compound; symmetry; system; method; result
ordered KTl₂LaSe₀.₅S₂.₅; No. 6; ISPIN = 1; r²SCAN+rVV10; "density 5.36 g/cm³; cohesive energy 4.10 eV/atom"
Cu3Zn2Ga; Pmma; -; DFT-r2SCAN; net magnetic moment 0.00 μB/atom
NaCa₂Ga₂N₂F; No. 129; -; DFT-r2SCAN; "density 3.96 g/cm³; energy above competing phases 29 meV/atom; cohesive energy 4.03 eV/atom; states at Fermi level 0.10 per eV per atom"
CoNiPtSi₆; No. 44; -; DFT-r2SCAN; bulk modulus 178 GPa